Computed values

When CdPb₂Br₆ in No. 162 (-1% uniaxial strain along [11-20]) is calculated with rev-vdW-DF2, the strain energy per atom is 0.300 meV/atom and the σ_uniaxial (tensile > 0) is -0.242 GPa.

We ran LDA on AuRuTi₄ in No. 123 (+3.6% uniaxial strain along [001]) (remark: doubtful) and found that its strain energy per atom is 5.901 meV/atom.